Simulation summary

When a Σ3(112) Ir GB with P inserted in cavity 1 is calculated with r2SCAN meta-GGA, the segregation energy per defect is -1.54 eV, the boundary energy is -0.416 J/m², the excess volume is 0.786 Å and the specific resistance is 0.6811 fΩ m².

When Li migration in the +1 charge state along O-Si⁴⁺-O at the Si(001)/SiO2 interface under +1.0% strain (model B, around site 30, Si-O-Si angles 153° and 157°) is calculated with HSE06 hybrid DFT, the formation energy relative to the atom in crystalline Si and a host with the same charge is -2.54 eV, the energy change in the hop is -0.174 eV and the migration barrier is 0.336 eV.

When a Σ = 11 (113) grain boundary in copper modeled in a 4-fold cell with an interstitial carbon impurity at site 1 is calculated with r2SCAN meta-GGA, the segregation energy per defect is -0.771 eV, the boundary energy is 0.0652 J/m², the excess volume is 0.221 Å and the specific resistance is 0.3545 fΩ m².

We ran r2SCAN meta-GGA on Al for Si in plane 2 (site 3, with 1 Ti and 4 Si as neighbours) at a contact of amorphous Ti0.62Si0.38 on Si, sample 1 and found that its volume added by the dopant is 3.81 Å³, its energy left once the dopant is taken out is 0.00041 eV and its volume change left once the dopant is taken out, in size is 0.19 Å³.

We ran PET-MAD (a learned potential, unrelaxed) on P for Si in plane 5 (site 3, with 4 Si as neighbours) at a contact of amorphous Ti0.50Si0.50 on Si, wide sample 3 and found that its segregation energy from the bulk is 0.0275 eV.

When O on Ag(111) under +3.6% strain is calculated with the mean of r2SCAN and BEEF-vdW, the O adsorption energy at 1/4 ML is -0.541 eV, the O adsorption energy from 1/4 to 1/2 ML is 0.383 eV, the O adsorption energy from 1/2 to 1 ML is 1.46 eV, the change in work function at 1/4 ML is 1.12 eV, the upright O vibration at 1/4 ML is 319 cm⁻¹ and the energy of swapping the top two layers under oxygen is 0.00 eV/atom.

When a (10-11) GB in ruthenium decorated with C in void 1, in a supercell 3 times the size of the base cell is calculated with r2SCAN meta-GGA, the segregation energy per defect is -0.51 eV, the boundary energy is 0.363 J/m², the excess volume is 0.183 Å and the specific resistance is 0.4658 fΩ m².

When the arsenic dopant replacing silicon at site 7 of atomic plane 5 (coordinated by 4 Si) at the interface between silicon and amorphous Ti0.50Si0.50, wide sample 1 is calculated with a tunnelling model on HSE06 with spin–orbit coupling, the log10 of the contact resistivity in Ω cm² is -9.47.